DFT results

formula & system & theory & remark & ΔV (electrostatic potential averaged over atomic sites, layer 2 − layer 1, counted from the bottom) [mV] & ΔV (electrostatic potential averaged over atomic sites, layer 3 − layer 2, counted from the bottom) [mV] & ΔV (electrostatic potential averaged over atomic sites, layer 4 − layer 3, counted from the bottom) [mV] & ΔV (electrostatic potential averaged over atomic sites, layer 5 − layer 4, counted from the bottom) [mV] \\
\hline
a 5-layer stack of WS2 in AbA BcB CbC AcA CbC stacking & sites lettered from the bottom, anions in capitals & HSE06 on r²SCAN+rVV10 geometries & not checked against measurements & -42.0 & 0.2 & 49.2 & -54.3 \\
AbA BaB AbA BaB AbA-stacked 5-layer MoS$_2$ & sites lettered from the bottom, anions in capitals & rev-vdW-DF2 & not checked against measurements & 8.6 & 0.1 & -0.1 & -8.6 \\